formula	space group	functional	result
CsAg2BiCl6	R3	r2SCAN+rVV10 shifted to the HSE06 gap	refractive index perpendicular to the c axis at 589 nm 2.00; real part of the refractive index for E ∥ c at 589 nm 1.99
(BBrCl2)(BBr3)	Pm	r2SCAN+rVV10 shifted to the HSE06 gap	refractive index along the b axis at 589 nm 1.61; n(589 nm) at 28° from c 1.84; refractive index n at 58° from [100] (λ = 589 nm) 1.87
(NH4)2NaVF6	C2/m	r2SCAN+U shifted to the HSE06 gap	refractive index n at 43° from [100] (λ = 589 nm) 1.45; refractive index along the b axis at 589 nm 1.48; n(589 nm) at 10° from c 1.49
cesium magnesium neptunium telluride (CsMgNpTe3)	Cmcm	r2SCAN+rVV10 shifted to the HSE06 gap	a-axis refractive index at 589 nm 3.33; refractive index along the b axis at 589 nm 2.44; real part of the refractive index for E ∥ c at 589 nm 2.67
lanthanum bismuth selenide (La3BiSe6)	Cmc21	r2SCAN shifted to the HSE06 gap+SOC	a-axis refractive index at 589 nm 3.05; refractive index along the b axis at 589 nm 2.85; real part of the refractive index for E ∥ c at 589 nm 3.61
Co9FeO20	P-1	r2SCAN+U+rVV10 shifted to the HSE06 gap	refractive index n for 589 nm light polarised almost normal to the a–b plane 2.59; refractive index n at 20° from [100] (λ = 589 nm) 3.37; refractive index at 589 nm for light polarized at 39° to b 3.50
MnH2Br4	P-1	r2SCAN+U+rVV10 shifted to the HSE06 gap	n(589 nm) at 20° from c 1.80; refractive index n at 29° from [100] (λ = 589 nm) 1.83; refractive index at 589 nm for light polarized at 39° to b 2.09
strontium gallium protactinium oxide (SrGaPaO5)	C2/c	r2SCAN shifted to the HSE06 gap+SOC	refractive index n at 27° from [100] (λ = 589 nm) 1.84; refractive index along the b axis at 589 nm 1.87; n(589 nm) at 49° from c 1.87